Simulation summary

tetragonal Zr2Ni2Sn (space group No. 127), structure optimized with r2SCAN
functional: LAK
a-axis ρ₀λ figure of merit in the constant-mean-free-path approximation: 39.9 ×10⁻¹⁶ Ω m²
product of bulk resistivity and electron mean free path for current along c, with constant mean free path: 7.95 ×10⁻¹⁶ Ω m²
constant-mean-free-path ρλ (harmonic mean over the three principal axes): 17.1 ×10⁻¹⁶ Ω m²

cubic nickel beryllide (NiBe) (space group No. 221), structure optimized with r2SCAN
functional: r2SCAN
remark: the lattice has imaginary phonons at 295 K in one or more functionals
ρ₀λ product (constant mean free path approximation): 7.63 ×10⁻¹⁶ Ω m²

C15 ZrMo2 (space group Fd-3m), r2SCAN structure
functional: LAK
ρ₀λ product (constant mean free path approximation): 12.3 ×10⁻¹⁶ Ω m²

ZrCd (space group P4/nmm), r2SCAN structure
functional: r2SCAN
a-axis ρ₀λ figure of merit in the constant-mean-free-path approximation: 11.1 ×10⁻¹⁶ Ω m²
product of bulk resistivity and electron mean free path for current along c, with constant mean free path: 21.9 ×10⁻¹⁶ Ω m²
constant-mean-free-path ρλ (harmonic mean over the three principal axes): 13.3 ×10⁻¹⁶ Ω m²